DFT results

With rev-vdW-DF2, we obtain for MoSnSe4 [#44] (on the lattice of ZrSnSe4) a magnetic moment per atom of 0.25 μB per atom.
Calculations on Au2AgSn6 [#12] with r²SCAN yield a mean density of states in a window of roughly ±0.2 eV centred on EF of 0.399 states/eV per atom.
With evGW0@r2SCAN, we obtain for Cs2NaInF6 double perovskite a computed minimum vertical band gap of 9.855 eV.
Calculations on RbGdTe2 [#166] with GGA-PBEsol yield an elastic stiffness constant C44 of 19.47 GPa, a maximum site-projected spin moment of 6.770 μ_B, a Poisson's ratio (Hill) of 0.254, a polycrystalline longitudinal sound velocity of 2.994 km/s, a vt (polycrystal) of 1.720 km/s and a Debye temperature from elastic constants of 171.3 K.
Calculations on InGa4Al2N7 [R3m] with LDA (remark: doubtful: it includes the strain energy of another functional's geometry) yield an E_f of -1.11 eV per atom.
With HSE12s, we obtain for Ba3MnSb2O6 [#164] a computed VBM–CBM gap of 0.00 eV.
Calculations on LaPtAuZn2 [#129] with r²SCAN yield a cell volume per atom of 20.0 Å³ per atom.
With GGA-PBEsol, we obtain for Fe2CoNi [#139] a unit-cell edge length a of 3.541 Å, a lattice constant c of 6.864 Å, a calculated density of 8.850 g/cc and a ⟨dNN⟩ of 2.466 Å.